Crystal, Space group, System, experiment, Theory, Bulk modulus B_0 [GPa]
SrLa2PbO6, R-3, -, -, HSE06, 88
Hf4Ru5Li, P4/mmm, on the lattice of Hf4Ru5Zn, -, r2SCAN, 164
FeNi₉Li₂, #123, -, -, PET-OMat-S (machine-learned potential), 150
Y2Si2S7, C2/m, -, -, PBEsol, 51
BaAgNaSe₂, #67, at the lattice parameters of BaAgCuSe₂, -, SevenNet-l3i5+D3(BJ) (machine-learned potential), 63
Ti₂Ag₂CoCuAl₂, #115, -, -, PBEsol, 146
Sr3PbO4, Pm-3m, -, -, r2SCAN, 96
LaGa₂Sb, #123, -, -, SevenNet-l3i5 (machine-learned potential), 54
BaCF, #12, -, -, PET-MAD-S 1.6 (machine-learned potential), 48
KAlSeTe, #4, -, -, PET-OMat-S (machine-learned potential), 22
Sc₃Ga, #221, -, -, optPBE-vdW, 64
TiZr₃Rh₄, #47, -, -, PET-OMat-S (machine-learned potential), 161
Li5AsO5, C2/m, -, -, MACE-MPA-0 (machine-learned potential), 95
FrK₂Ag₃Sb₂, #166, -, -, PBEsol, 21
Zr₃Zn₄Si₂, #189, -, -, HSE06, 123
Zr2In, Cmcm, -, -, r2SCAN, 98
Lu3Ru2Pt, P4/mmm, -, -, MACE-MPA-0 (machine-learned potential), 124
Ca2Ni3, P-3m1, -, -, SevenNet-l3i5 (machine-learned potential), 49
Ga₅AlP₃As₃, #156, -, -, PET-OMAD-S (machine-learned potential), 72
Pt₅Zn, #123, -, -, PBEsol, 257
TaCo₄Al₃, #123, -, -, MACE-MPA-0 (machine-learned potential), 194
Ni₃Co₂, #65, at the lattice parameters of Rh₃Co₂, -, PBEsol, 89
Cu₄Cd₃PbBi₄, #215, -, -, PET-OMAD-S (machine-learned potential), 64
rock-salt CdO, -, -, "bulk modulus 148 GPa (monteponite, isothermal)", PBEsol, 146